Within PBEsol, Pb_Ta (site 1 of 2) in Zr2Ta3C5 (No. 12) (16.7% Pb) is found to have a DOS near E_F (about ±0.4 eV) of 0.282 states/eV per atom. Within PW91, Fe3Co4Ni5 (Pmm2) is found to have a DOS near E_F (about ±0.4 eV) of 0.868 states/eV per atom, a spin polarisation in the vicinity of the Fermi level of -43.07 % and a maximum local spin moment of 2.758 μB. cubic Laves phase LaAl2 (No. 227) was studied in PW91, where its DOS near E_F (about ±0.4 eV) equals 0.593 states/eV per atom. Within PBE, a neutral Fe-on-Ni antisite in Fe2CoNiB4 (Pm) (32-atom cell) is found to have a DOS near E_F (about ±0.4 eV) of 0.622 states/eV per atom, a spin polarisation in the vicinity of the Fermi level of -43.96 %, a total magnetic moment per cell of 7.386 μB and a maximum local spin moment of 1.138 μB. Within PBEsol, MgSc2Ga2 (P4/mbm) is found to have a DOS near E_F (about ±0.4 eV) of 0.706 states/eV per atom. Te_i^0 in Hf2S2SeTe (No. 156) (24-atom cell) was studied in LDA, where its DOS near E_F (about ±0.4 eV) equals 0.176 states/eV per atom. As substituting for Te in Pt2SSe2Te (Pm) (12.5% As) was studied in r²SCAN, where its DOS near E_F (about ±0.4 eV) equals 0.233 states/eV per atom. Within PBEsol, Hf2TiC3 (No. 65) is found to have a DOS near E_F (about ±0.4 eV) of 0.151 states/eV per atom. Within PBE, Nb substituting for Ta in Ta3Pb (Pm-3n) (16.7% Nb) (remark: doubtful) is found to have a DOS near E_F (about ±0.4 eV) of 0.936 states/eV per atom. Va_Si^0 (site 4 of 6) in Si2CGe (No. 156) (36-atom cell) was studied in PBEsol, where its DOS near E_F (about ±0.4 eV) equals 0.163 states/eV per atom. W_Zr in HfZr2TiN4 (No. 123) (12.5% W) was studied in r²SCAN, where its DOS near E_F (about ±0.4 eV) equals 0.366 states/eV per atom. Within rev-vdW-DF2, Sn_Ti^0 in TiSnS2Se2 (No. 156) (24-atom cell) is found to have a DOS near E_F (about ±0.4 eV) of 0.167 states/eV per atom. La_Hf in HfB2 (No. 164) (1 in 18) was studied in PBE, where its DOS near E_F (about ±0.4 eV) equals 0.075 states/eV per atom. Within PBE, fluorite-type CoSi2 (No. 225) is found to have a DOS near E_F (about ±0.4 eV) of 0.360 states/eV per atom. TiWN (No. 156) was studied in PW91, where its DOS near E_F (about ±0.4 eV) equals 0.422 states/eV per atom. HfZrTi2Si4 (No. 6) was studied in PW91, where its DOS near E_F (about ±0.4 eV) equals 0.372 states/eV per atom.